Computed values

Crystal  Space group  Theory  Remark  Formation energy [eV/atom]  experimental value
Ga4AlN3P2  R3m  PBEsol  -  -0.4  -
NiCuAl2  Cm  r2SCAN  doubtful: it includes the strain energy of another functional's geometry  -0.4  -
PbGe$_3$  Cmcm, #63  LDA  -  0.2  -
Cs$_2$PbSnBr$_3$Cl$_3$  Cmmm, #65  LDA+SOC  doubtful: it includes the strain energy of another functional's geometry  -1.5  -
LuSc$_2$N$_3$  P$\bar{3}$m1, #164  PBEsol  -  -2.1  -
WMoN  P2/m, #10  r2SCAN  -  -0.2  -
Pb$_2$ZrTiO$_6$  P4mm, #99  PBEsol  -  -2.5  -
WMoSe$_2$Te$_2$  Pm, #6  r2SCAN+rVV10  -  -0.4  -
rutile VO$_2$  -  PBEsol  doubtful: it includes the strain energy of another functional's geometry  -2.5  formation enthalpy -713 kJ/mol (tetragonal)
W$_3$Mo$_2$Ge$_4$Si$_6$  I4mm, #107  PET-OMat-S (machine-learned potential)  -  -0.2  -
1T-PtSe2  P-3m1  r2SCAN+SOC  doubtful: it includes the strain energy of another functional's geometry  -0.4  -
TaNbP2O10  P4mm  MACE-MPA-0 (machine-learned potential)  -  -2.7  -
LiS  P6$_3$/mmc, #194  PBEsol  -  -1.0  -
SrCaTi$_2$O$_6$  I$\bar{4}$2m, #121  PBEsol  -  -3.3  -
ZrNi$_4$As$_2$  P4$_2$/mnm, #136  PBEsol  -  -0.6  -
Hf2MoWFe8  P3m1  PBEsol  doubtful  -0.2  -
TaVNbWO$_8$  Imm2, #44  WC  doubtful: it includes the strain energy of another functional's geometry  -2.5  -
Cs$_2$LiGaH$_4$F$_2$  C2/m, #12  LDA  -  -1.2  -
NbWS4  Pm  PBE+D3(BJ)  -  -1.1  -
InGaTe2  I4/mcm  PET-OMAD-S (machine-learned potential)  -  -0.3  -
ZnCdSSe  Pm, #6  PBE  -  -0.7  -
Cs2PbCdBr3Cl3  Pmmm  r2SCAN  -  -1.7  -
Mg$_2$Zn$_2$SnSiO$_8$  Imm2, #44  PBEsol  -  -2.1  -
ordered AlP$_{0.5}$As$_{0.5}$  P3m1, #156  r2SCAN+D3(BJ)  doubtful: it includes the strain energy of another functional's geometry  -0.6  -